1. sample 4 of the a-Ti0.50(Si,Ge)0.50/Si0.5Ge0.5 contact stack with P in place of Ge in the film (site 6, coordination shell of 7 Ti, 1 Ge and 1 Si): a tunnelling model on HSE06 (VASP, unrelaxed) log10 of the contact resistivity in Ω cm² -8.75
2. lithium diffusion (charge q = +1) via the Si⁰–Si²⁺–O pathway at the +1.0% strained SiO2/Si(001) interface (model B, entry 33, d(Si–Si) = 2.37 Å, ∠Si–O–Si = 143°): HSE06 hybrid DFT formation energy relative to the atom in crystalline Si and a host with the same charge -1.26 eV, energy change in the hop -1.64 eV, migration barrier 0 eV
3. -5.0%-strained (001) Si/SiO2 interface (model B) with oxygen diffusing along Si³⁺-Si³⁺-O (entry #1, Si-Si = 2.26 Å, Si-O-Si = 123°): PET-MAD (a learned potential) energy change in the hop 6.56 eV, migration barrier 7.14 eV
4. S_Si at the a-Ti0.50(Si,Ge)0.50/Si0.5Ge0.5 interface (wide sample 3, layer 5, site 3, nearest neighbors: 1 Ge, 3 Si): a tunnelling model on r2SCAN (VASP, unrelaxed) log10 of the contact resistivity in Ω cm² -9.37
5. B-doped Co Σ5(210) GB (interstitial site 1): PET-OMATPES (a learned potential) segregation energy per defect -2.44 eV, boundary energy -1.34 J/m², excess volume 0.442 Å
6. a (20-21) grain boundary in Ru with O in hole 1 and H in hole 3 and Cl for its roomy atom: r2SCAN (our DFT code, relaxing) segregation energy per defect -1.31 eV, excess volume 1.17 Å, specific resistance 1.077 fΩ m²
7. single H atom hopping along the O–Si⁴⁺–O linkage around site no. 30 (θ(Si–O–Si) = 153°, 157°) at the model B Si(001)–SiO2 interface subjected to +1.0% strain: HSE06 hybrid DFT formation energy relative to the atom in crystalline Si 0.36 eV, energy change in the hop 0.0253 eV, migration barrier 0.972 eV
8. Si hopping along O-Si⁴⁺-O at a Si(110)/SiO2 interface, model A (around 8: Si-O-Si 129° and 153°): HSE06 hybrid DFT formation energy relative to the atom in crystalline Si 3.75 eV, energy change in the hop 0.0425 eV, migration barrier 0.687 eV
9. the insertion of GeHF into H3Si-PH2: ωB97M-V (PySCF) binding energy of the complex 54.64 kJ/mol, insertion barrier 77.81 kJ/mol, reaction energy -102.39 kJ/mol
10. O hopping along Si³⁺-CH2(for O)-Si⁴⁺ at a Si(001)/SiO2 interface, model A (across 1: Si-O-Si 118°): PET-MAD (a learned potential) formation energy relative to the atom in crystalline Si 1.35 eV, migration barrier 0.956 eV
11. B-on-Ge substitution with 7 Ti and 1 Ge neighbours in the film of the a-Ti0.50Ge0.50-on-Ge contact (site 6, sample 1): PET-MAD (a learned potential, unrelaxed) segregation energy from the bulk -0.415 eV
12. O adsorbed on monolayer Pt on Ru(0001) after exposure to 3 L of O2 at 350 K: kinetic Monte Carlo on the mean of r2SCAN and BEEF-vdW oxygen coverage 0.00 ML